{"formula": "BaO", "sg": "F-43m", "xc": "r2SCAN+D3(BJ)-ATM", "ΔE (vs. P63mc phase) [meV per atom]": 1.72}
{"formula": "wurtzite SiC", "case": "wurtzite starting geometry", "xc": "RPA@r2SCAN", "ΔE (vs. P63mc phase) [meV per atom]": 3.00}